Computed values

r2SCAN+rVV10 predicts that the reaction O-H* + AlMe2(OiPr) → O-AlMe2* + iPrOH (AlMe2(OiPr) = isopropoxodimethylaluminium) at a full inhibitor layer of acetic acid (bound by AcOH + OH* → C2H3O2* + H2O; 3.4 per nm²), less one molecule per cell, on amorphous SiO2 film surface with an areal OH density of 4.1/nm² (simulation cell cross-section 1.45 nm²) (remark: one patch of a glass that a learned potential made; the slab has a lower form) has a Bader charge of the reacting H atom at the transition state of 0.65 e and a Bader charge of the reacting Al atom at the transition state of 2.45 e.

r2SCAN+rVV10 gives the reaction N-H* + Ta(NtBu)(NMe2)3 → N-Ta(NHtBu)(NMe2)3* (Ta(NtBu)(NMe2)3 = (tert-butylimido)tris(dimethylamido)tantalum) on amorphous Si3N4 with 4.3 NH2 and 4.3 NH per nm² (1.16 nm² cell) (remark: one patch of a glass that a learned potential made; the slab has a lower form) a Bader charge of the reacting H atom at the transition state of 0.48 e and a Bader charge of the reacting Ta atom at the transition state of 2.59 e.

r2SCAN+rVV10 gives the reaction O-Hf(MeCp)2(OMe)* + H2O → O-Hf(MeCp)2(OH)* + MeOH (co-reactant's ligand exchange; following O-H* + Hf(MeCp)2Me(OMe) → O-Hf(MeCp)2(OMe)* + CH4; the grafted Hf is bonded to one O of the surface) on monoclinic HfO2(-111) with hydroxyl coverages of 2.3 OH/nm² (terminal) and 2.3 OH/nm² (bridging) (periodic surface cell, 1.31 nm²) a Bader charge of the reacting H atom at the transition state of 0.65 e.

r2SCAN+rVV10 gives the reaction O-H* + Mo(NMe2)4 → O-Mo(NMe2)3* + HNMe2 (Mo(NMe2)4 = tetrakis(dimethylamido)molybdenum) on hydroxylated monoclinic ZrO2(-111), with 4.5 bridging OH per nm² (1.33 nm² cell) (remark: its electronic state is in doubt) a Bader charge of the reacting H atom at the transition state of 0.55 e, a Bader charge of the reacting Mo atom at the transition state of 1.90 e and a Bader charge of the reacting N atom at the transition state of -1.16 e.